Ti2SiC [R3m]
functional: HSE
lowest zone-centre optic mode frequency (negative when imaginary): 193.1 1/cm

Na2TlPSe4 [I-42m]
functional: r²SCAN
lowest zone-centre optic mode frequency (negative when imaginary): 24.37 1/cm
average ε∞: 5.255
mean long-wavelength refractive index: 2.292
Δn (ne − no): 0.151

Ga2AlSb3 [P63mc]
functional: r²SCAN
lowest zone-centre optic mode frequency (negative when imaginary): 29.72 1/cm
directionally averaged lattice thermal conductivity κL at room temperature: 33.84 W/mK
lattice thermal conductivity perpendicular to the c axis at room temperature: 37.33 W/mK
lattice contribution to the c-axis thermal conductivity at room temperature: 26.86 W/mK
κl,avg (300 K, no isotope scattering): 34.51 W/mK

Rb2CuAuC4 [Pmmm], at 0.5 GPa
functional: r²SCAN
lowest zone-centre optic mode frequency (negative when imaginary): 25.69 1/cm

LiRhSe2 [R-3m]
functional: DFT-LDA
lowest zone-centre optic mode frequency (negative when imaginary): 165.6 1/cm

Sr2PbO4 [I4/mmm]
functional: GGA-PBEsol
lowest zone-centre optic mode frequency (negative when imaginary): -68.31 1/cm
average ε∞: 4.687
mean long-wavelength refractive index: 2.165
Δn (ne − no): -0.015

BiSeCl [P21/m]
functional: SevenNet-0+D3(BJ) (machine-learned potential)
lowest zone-centre optic mode frequency (negative when imaginary): 29.36 1/cm

Nb6VPt [Pm-3]
functional: GGA-PBEsol
lowest zone-centre optic mode frequency (negative when imaginary): 115.5 1/cm
λe-ph: 0.847
electronic mean free path at room temperature: 1.565 nm

Zn2Si [Fm-3m]
functional: PET-OMAD-S (machine-learned potential)
lowest zone-centre optic mode frequency (negative when imaginary): 132.8 1/cm

cubic V3Si, -3% uniaxial strain along [110]
functional: r²SCAN
lowest zone-centre optic mode frequency (negative when imaginary): 129.4 1/cm

HgInPTe [R3m]
functional: PET-MAD-S 1.6 (machine-learned potential)
lowest zone-centre optic mode frequency (negative when imaginary): 31.62 1/cm

CoNiB2 [Amm2]
functional: GGA-PBEsol
lowest zone-centre optic mode frequency (negative when imaginary): 242.5 1/cm

HfSe2 [Pca21]
functional: MACE-MPA-0 (machine-learned potential)
lowest zone-centre optic mode frequency (negative when imaginary): 43.74 1/cm

BaTiN2 [P4/nmm]
functional: PET-OMat-S (machine-learned potential)
lowest zone-centre optic mode frequency (negative when imaginary): 79.21 1/cm
directionally averaged lattice thermal conductivity κL at room temperature: 6.546 W/mK
lattice thermal conductivity perpendicular to the c axis at room temperature: 7.563 W/mK
lattice contribution to the c-axis thermal conductivity at room temperature: 4.513 W/mK
κl,avg (300 K, no isotope scattering): 6.583 W/mK

TiSi3Ge4 [Pm]
functional: GGA-PBEsol
lowest zone-centre optic mode frequency (negative when imaginary): 54.49 1/cm

GaBAs2 [P-4m2], at 3 GPa
functional: r²SCAN
lowest zone-centre optic mode frequency (negative when imaginary): 120.4 1/cm
directionally averaged lattice thermal conductivity κL at room temperature: 64.86 W/mK
lattice thermal conductivity perpendicular to the c axis at room temperature: 69.59 W/mK
κl,avg (300 K, no isotope scattering): 68.70 W/mK

PtS2Cl6 [P-1], at 6 GPa
functional: HSE06+D3(BJ)
lowest zone-centre optic mode frequency (negative when imaginary): 76.58 1/cm

HfTaNbIr [F-43m]
functional: GGA-PBEsol
lowest zone-centre optic mode frequency (negative when imaginary): 144.8 1/cm
λe-ph: 0.396
electronic mean free path at room temperature: 6.202 nm

ε-InSe
functional: r2SCAN+D3(BJ)
lowest zone-centre optic mode frequency (negative when imaginary): 17.61 1/cm
directionally averaged lattice thermal conductivity κL at room temperature: 7.802 W/mK
lattice thermal conductivity perpendicular to the c axis at room temperature: 11.10 W/mK
κl,avg (300 K, no isotope scattering): 7.969 W/mK
observed: InSe (γ, R3m): thermal conductivity 8.5 W/(m K) (in the basal plane), thermal conductivity 10.42 W/(m K) (in the basal plane)

Nb2V3Al [R-3m], -1.2% biaxial strain in the (11-20) plane
functional: PET-OMAD-S (machine-learned potential)
lowest zone-centre optic mode frequency (negative when imaginary): 126.5 1/cm

Y2ZnAlC [P4/mmm]
functional: HSE
lowest zone-centre optic mode frequency (negative when imaginary): -87.19 1/cm

rhombohedral ZnIn2S4 [R3m]
functional: rVV10
lowest zone-centre optic mode frequency (negative when imaginary): 30.35 1/cm

BClBrI [P21/m], at 2 GPa
functional: rVV10
lowest zone-centre optic mode frequency (negative when imaginary): 35.44 1/cm

OI2 [I41/amd]
functional: HSE06+D3(BJ)
lowest zone-centre optic mode frequency (negative when imaginary): -60.15 1/cm

ilmenite-type NaMnCl3, +1.5% biaxial strain in the (11-20) plane
functional: HSE
lowest zone-centre optic mode frequency (negative when imaginary): 83.90 1/cm

Ca2MgY [P4mm]
functional: GGA-PBEsol
lowest zone-centre optic mode frequency (negative when imaginary): 106.3 1/cm
phonon-limited basal-plane resistivity at room temperature: 90.84 μΩ-cm
phonon-limited resistivity along the c axis at room temperature: 90.30 μΩ-cm
λe-ph: 0.593
electronic mean free path at room temperature: 2.574 nm

MgZn4S5 [R3m]
functional: r²SCAN
lowest zone-centre optic mode frequency (negative when imaginary): 45.06 1/cm

CaYSeS [R3m], +1.2% shear strain between [0001] and [1-100]
functional: HSE
lowest zone-centre optic mode frequency (negative when imaginary): 153.1 1/cm

Pb2AlNbO6 [I4/m]
functional: r²SCAN
lowest zone-centre optic mode frequency (negative when imaginary): 24.37 1/cm

KNaAg2C4N4 [P2/m], at 6 GPa
functional: GGA-PBEsol
lowest zone-centre optic mode frequency (negative when imaginary): 10.36 1/cm

Fr2WOCl5 [I4mm]
functional: GGA-PBEsol
lowest zone-centre optic mode frequency (negative when imaginary): 22.78 1/cm

CuAl2-type Ta2Ni [I4/mcm], -3% biaxial strain in the (001) plane
functional: PET-MAD-S 1.6 (machine-learned potential)
lowest zone-centre optic mode frequency (negative when imaginary): 92.52 1/cm